{"compound": "orthorhombic Hf0.5Zr0.5O2(100)/amorphous SiO2 stack", "system": "Hf atom (bonded to 5 O at 1.98 to 2.34 Å and 1 H at 1.99 Å; bonded to the added H; 1.3 Å into the orthorhombic Hf0.5Zr0.5O2 from the interface) at an O vacancy with added 2 H (charge -2; 0.1 Å into the amorphous SiO2 from the interface) in a stack", "method": "PBEsol ΔSCF on HSE06 geometries", "remark": "atoms' shifts narrowly missed their lab check; one small model of the interface; the alloy is an ordered stand-in; the frozen core made Hf's shifts 21% too large in test molecules", "Hf 4f BE shift vs. the same atom without the defect [eV]": -1.12, "initial-state Hf 4f binding energy shift relative to the same atom in the defect-free structure [eV]": -0.73, "final-state relaxation contribution to the Hf 4f BE shift vs. the same atom with no defect [eV]": -0.39}
{"compound": "Mo(110)/monoclinic HfO2(010)/Mo(110) with an excess of 5.6 O atoms nm⁻²", "system": "Hf atom (bonded to 6 O at 2.03 to 2.29 Å; 2.2 Å from the defect's centre; 3.2 Å into the monoclinic HfO2(010) from the electrode's outer plane) at an O vacancy (4.3 Å into the monoclinic HfO2(010) from the electrode's outer plane) in a stack", "method": "LAK ΔSCF on r2SCAN geometries", "remark": "atoms' shifts narrowly missed their lab check; one small model of the interface; a lower structure may be missing; the shift's zero is unsure by a few tenths of an eV; the frozen core made Hf's shifts 21% too large in test molecules", "BE(Hf 4f) − mean BE(Hf 4f in defect-free monoclinic HfO2(010), 3–5.5 Å from the metal) [eV]": -0.56}
{"compound": "monoclinic HfO2(001) film on an amorphous SiO2 substrate", "system": "Hf atom (bonded to 5 O at 1.90 to 2.19 Å; 2.1 Å from the defect's centre; 1.7 Å into the monoclinic HfO2 from the interface) at an O vacancy (charge 0; 3.5 Å into the monoclinic HfO2 from the interface) in a stack", "method": "PBEsol ΔSCF on HSE06 geometries", "remark": "atoms' shifts narrowly missed their lab check; one small model of the interface; the frozen core made Hf's shifts 21% too large in test molecules", "Hf 4f core-level shift relative to the mean binding energy inside the defect-free monoclinic HfO2 [eV]": -0.95, "frozen-orbital (initial-state) contribution to the Hf 4f BE shift relative to the mean line of the defect-free monoclinic HfO2 interior [eV]": -0.73, "final-state contribution to the Hf 4f core-level shift relative to the average line inside defect-free monoclinic HfO2 [eV]": -0.22}
{"compound": "monoclinic HfO2(010) sandwiched between Pt(111) electrodes", "system": "Hf atom (bonded to 6 O at 1.98 to 2.69 Å and 1 F at 2.13 Å; bonded to the added F; 3.0 Å into the monoclinic HfO2(010) from the electrode's outer plane) at interstitial F (1.9 Å into the monoclinic HfO2(010) from the electrode's outer plane) in a stack", "method": "PBEsol ΔSCF on r2SCAN geometries", "remark": "atoms' shifts narrowly missed their lab check; one small model of the interface; the shift's zero is unsure by a few tenths of an eV; the frozen core made Hf's shifts 21% too large in test molecules", "BE(Hf 4f) − mean BE(Hf 4f in defect-free monoclinic HfO2(010), 3–5.5 Å from the metal) [eV]": -0.16, "initial-state Hf 4f binding-energy shift with respect to the mean peak position 3–5.5 Å from the metal in monoclinic HfO2(010) without the defect [eV]": 0.02, "final-state contribution to the Hf 4f core-level shift relative to the average line 3 to 5.5 Å from the metal in defect-free monoclinic HfO2(010) [eV]": -0.18}
{"compound": "amorphous HfO2 on monolayer WSe2", "system": "Hf atom (bonded to 6 O at 1.97 to 2.25 Å and 1 F at 2.13 Å; bonded to the added F; 2.3 Å into the amorphous HfO2 from the interface) at an O dangling bond (backed by two Hf) with F in place of the O (charge 0; 1.4 Å into the amorphous HfO2 from the interface) in a stack", "method": "HSE06 ΔSCF on HSE06+D3(BJ) geometries", "remark": "atoms' shifts narrowly missed their lab check; one small model of the interface; the frozen core made Hf's shifts 21% too large in test molecules", "Hf 4f BE shift vs. the same atom without the defect [eV]": 0.15}
{"compound": "orthorhombic-phase Hf0.5Zr0.5O2 layer contacted on both sides by W(001), with oxygen added at 6.0 atoms nm⁻²", "system": "Hf atom (bonded to 6 O at 2.01 to 2.20 Å and 1 H at 2.30 Å; bonded to the added H; 3.0 Å into the orthorhombic Hf0.5Zr0.5O2 from the electrode's outer plane that the polarization points away from) at interstitial H (0.9 Å outside the electrode's outer plane that the polarization points away from) in a stack", "method": "LAK ΔSCF on r2SCAN geometries", "remark": "atoms' shifts narrowly missed their lab check; one small model of the interface; the stack has a lower, rebuilt form; the frozen core made Hf's shifts 21% too large in test molecules", "Hf 4f BE shift vs. the same atom without the defect [eV]": -0.02}
{"compound": "bilayer of a-HfO2 on top of a-In3GaZn2O8", "system": "Hf atom (bonded to 6 O at 2.05 to 2.14 Å; 2.3 Å from the defect's centre; 1.2 Å into the amorphous HfO2 from the interface) at an O vacancy (charge +2; 0.7 Å into the amorphous In3GaZn2O8 from the interface) in a stack", "method": "HSE06 ΔSCF", "remark": "atoms' shifts narrowly missed their lab check; one small model of the interface; the frozen core made Hf's shifts 21% too large in test molecules", "Hf 4f BE shift vs. the same atom without the defect [eV]": 0.51}
{"compound": "hexagonal La2O3", "system": "O_i-Hf_La associate, charge +1, on the O site with 6 La at 2.73 Å, atom: Hf with 6 O at 2.06 to 2.24 Å, part of the defect", "method": "r2SCAN ΔSCF", "remark": "such values missed their lab check, which had only other elements; the frozen core may make Hf's shifts 10 to 20% too large", "Hf 4f BE shift referenced to the hafnium-on-lanthanum defect with charge +1 [eV]": 0.08, "initial-state contribution to the Hf 4f core-level shift relative to substitutional Hf on the La site in charge state +1 [eV]": 0.10, "final-state component of the Hf 4f CLS (vs. Hf_La with q = +1) [eV]": -0.02}
{"compound": "m-HfO2", "system": "point defect Lu_Hf, charge -1, atom: Hf with 7 O at 2.03 to 2.25 Å, 3.3 Å from the defect", "method": "PBEsol ΔSCF on r2SCAN geometries", "remark": "such values missed their lab check, which had only other elements; the frozen core may make Hf's shifts 10 to 20% too large", "Hf 4f BE shift vs. pristine crystal [eV]": -0.29}
{"compound": "beta-Ga2O3", "space_group": "C2/m", "system": "Hf_Ga-C_O associate, charge -1, on the Ga site with 6 O at 1.94 to 2.08 Å and the O site with 4 Ga at 1.87 to 2.08 Å, atom: Hf with 5 O at 2.00 to 2.25 Å and 1 C at 2.10 Å, part of the defect", "method": "PBEsol ΔSCF on r2SCAN geometries", "remark": "such values missed their lab check, which had only other elements; the frozen core may make Hf's shifts 10 to 20% too large", "Hf 4f BE shift referenced to the hafnium-on-gallium defect with charge +1 [eV]": -1.76}
{"compound": "HfO2 on (001)-oriented Si", "system": "Hf atom (bonded to 7 O at 2.03 to 2.35 Å; 2.8 Å from the defect's centre; 3.1 Å into the amorphous HfO2 from the interface) at an O vacancy with added H (charge +1; 1.7 Å into the amorphous HfO2 from the interface) in a stack", "method": "PBEsol ΔSCF on HSE06 geometries", "remark": "atoms' shifts narrowly missed their lab check; one small model of the interface; atoms move off their sites; the passivant doesn't stay bonded at the defect; the frozen core made Hf's shifts 21% too large in test molecules", "Hf 4f BE shift vs. the same atom without the defect [eV]": 0.22, "initial-state Hf 4f binding energy shift relative to the same atom in the defect-free structure [eV]": 0.29, "final-state relaxation contribution to the Hf 4f BE shift vs. the same atom with no defect [eV]": -0.07}
{"compound": "HfO2/GaN(0001)", "system": "Hf atom (bonded to 7 O at 1.96 to 2.69 Å; 2.3 Å from the defect's centre; 2.0 Å into the amorphous HfO2 from the interface at the Ga face (0001) of GaN) at an O vacancy (charge +2; 2.5 Å into the amorphous HfO2 from the interface at the Ga face (0001) of GaN) in a stack", "method": "PBEsol ΔSCF on HSE06 geometries", "remark": "atoms' shifts narrowly missed their lab check; one small model of the interface; the frozen core made Hf's shifts 21% too large in test molecules", "ΔBE(Hf 4f) vs. the interior mean of defect-free amorphous HfO2 [eV]": 0.67, "initial-state Hf 4f CLS vs. the mean line of the defect-free a-HfO2 interior [eV]": 0.70, "final-state relaxation component of the hafnium 4f photoemission shift from the average line inside the amorphous HfO2 before the defect is introduced [eV]": -0.03}